Computed values

According to SCAN+rVV10, the ordered In₀.₂₅Al₀.₇₅As₀.₇₅Sb₀.₂₅ (11-20) surface in R3m, No. 160 (4.2 Å film) (remark: doubtful: it includes the strain energy of another functional's geometry) has a surface energy per unit area of 0.63 J/m^2. According to r2SCAN, intermetallic Ru₂Co₁₁NiZn₂ in I4/mmm, No. 139 has a magnetic moment per atom of 1.43 μB/atom. According to LDA, Sb_S in rubidium zinc sulfide (Rb₂Zn₃S₄) in Ibam, No. 72 (1 in 16) has a total magnetic moment per cell of 1 μB and a largest atomic spin magnetic moment of 0.705 μB. According to rev-vdW-DF2, the ordered PbS₀.₆Se₀.₄ (110) surface in I4/mmm, No. 139 (12.0 Å film) has an ionization energy of 4.52 eV. According to r2SCAN, the (100) surface of YSc2N3 in Pmmn (8.1 Å film) (remark: doubtful: the gap is so narrow that the bands may be crossed or inverted) has a calculated minimum direct band gap of 0.157 eV. At the r2SCAN level, intermetallic CuAuSn₈ in C222, No. 21 shows a density of states N(E) averaged over approximately E_F ± 0.4 eV of 0.411 states/eV per atom and an energy of mixing ΔE_mix (reference states: AuSn₄ and CuSn₄, both in space group Ccce) of 3.665 meV/atom. According to r2SCAN, the intermetallic Ti₃Mo₂Co (110) surface in P4/mmm, No. 123 (8.7 Å film) (remark: doubtful) has a density of states N(E) averaged over approximately E_F ± 0.2 eV of 0.999 states/eV per atom, a spin polarization near E_F of -7.07 % and a largest atomic spin magnetic moment of 1.287 μB. According to r2SCAN, the YbH₂O₂Cl (010) surface in P2₁/m, No. 11 (3.5 Å film) (remark: 4f levels left out) has an electron affinity χ of 1.70 eV.